Calculated properties

1. tetragonal MoRh2Zn (space group P4/mmm, #123), (110)-oriented surface, film 5.9 angstroms in thickness: r2SCAN D(E) averaged from about 0.2 eV below to about 0.2 eV above E_F 0.973 states/eV per atom
2. orthorhombic ZrInSb2 (space group Amm2, #38), (010)-oriented surface, film 7.9 angstroms in thickness: HSE06 D(E) averaged from about 0.2 eV below to about 0.2 eV above E_F 0.329 states/eV per atom
3. tetragonal CaIr2Sn2 (space group P4/nmm, #129), (110)-oriented surface, film 6.5 angstroms in thickness: PBEsol D(E) averaged from about 0.2 eV below to about 0.2 eV above E_F 0.571 states/eV per atom
4. tetragonal YScAuAg (space group P4mm, #99), (110)-oriented surface, film 9.7 angstroms in thickness: r2SCAN+SOC D(E) averaged from about 0.2 eV below to about 0.2 eV above E_F 0.817 states/eV per atom
5. tetragonal EuCuOSe (space group P4/nmm, #129), (100)-oriented surface, film 3.9 angstroms in thickness: PBEsol D(E) averaged from about 0.2 eV below to about 0.2 eV above E_F 1.552 states/eV per atom, spin polarization near the Fermi level 93.84 %, largest atomic spin magnetic moment 6.208 Bohr magnetons
6. tetragonal HfZr2Ga2 (space group P4/mbm, #127), (100)-oriented surface, film 7.2 angstroms in thickness: HSE06 D(E) averaged from about 0.2 eV below to about 0.2 eV above E_F 0.917 states/eV per atom
7. tetragonal LaFeCN (space group P4/nmm, #129), (100)-oriented surface, film 9.0 angstroms in thickness: r2SCAN+rVV10 D(E) averaged from about 0.2 eV below to about 0.2 eV above E_F 0.426 states/eV per atom
8. trigonal Pd2NiSb6 (space group P-31m, #162): PBEsol D(E) averaged from about 0.2 eV below to about 0.2 eV above E_F 0.397 states/eV per atom, VRH shear modulus G 39.82 GPa, isotropic Young's modulus in the Voigt–Reuss–Hill (VRH) scheme 104.6 GPa, C11 143.2 GPa, C12 68.22 GPa, C13 77.73 GPa
9. HfCo6Zn5, film with its surfaces parallel to the (010) planes, ~12 Å thick ({110} of the parent cubic lattice), outermost Zn replaced by Li: PBEsol D(E) averaged from about 0.2 eV below to about 0.2 eV above E_F 0.951 states/eV per atom, spin polarization near the Fermi level -26.61 %, largest atomic spin magnetic moment 1.271 Bohr magnetons
10. Au3In5Sn, film with its surfaces parallel to the (010) planes, ~14 Å thick ({110} of the parent cubic lattice), outermost In replaced by Ag: LDA D(E) averaged from about 0.2 eV below to about 0.2 eV above E_F 0.339 states/eV per atom
11. tetragonal Ta3WRu2 (space group P4/mmm, #123), (101)-oriented surface, film 6.0 angstroms in thickness: PBEsol D(E) averaged from about 0.2 eV below to about 0.2 eV above E_F 1.093 states/eV per atom
12. Hf5Fe4Zn (space group P4/mmm), (110) surface, 4.4 Å film: PBEsol D(E) averaged from about 0.2 eV below to about 0.2 eV above E_F 1.180 states/eV per atom